{"compound": "NF3 adsorbed at the bare (100) facet of MgO", "system": "coverage 0.71 per nm², reacted: split into NF (on Mg and O) and 2 × F (on Mg), 2 F-N bonds opened", "method": "RPBE-D3//r²SCAN+rVV10", "remark": "not checked against measurements; other products may be lower", "E_ads for reactive adsorption from the gas phase (negative if exothermic) [eV]": -1.49}
{"compound": "NH2 adsorbed on the bare (111) surface of Ge in a (2×2) adatom plus rest-atom reconstruction", "system": "coverage 0.60 per nm², reacted: its N on 2 Ge, inserted into a surface bond, and in the surface 1 Ge-Ge bond opened", "method": "RPBE-D3//r²SCAN+rVV10", "remark": "the same calculation in r2SCAN+rVV10 missed its lab check; other products may be lower", "E_ads for reactive adsorption from the gas phase (negative if exothermic) [eV]": -2.71}
{"compound": "OH adsorbed on GaAs(110), with one OH on each top Ga and one H on each top As", "system": "coverage 0.74 per nm², reacted: OH2 (with H from the surface, unbound)", "method": "ωB97M-V//r²SCAN+rVV10", "remark": "not checked against measurements; the surface is metastable, as it has a lower form; other products may be lower", "E_ads for reactive adsorption from the gas phase (negative if exothermic) [eV]": -2.65}
{"compound": "adsorbed PCl3 on a bare monoclinic HfO2 (-111) surface", "system": "coverage 0.76 per nm², reacted: split into PCl2 (on Hf and O) and Cl (on Hf), 1 P-Cl bond opened", "method": "HSE06-D3//r²SCAN+rVV10", "remark": "not checked against measurements; other products may be lower", "E_ads for reactive adsorption from the gas phase (negative if exothermic) [eV]": -3.21}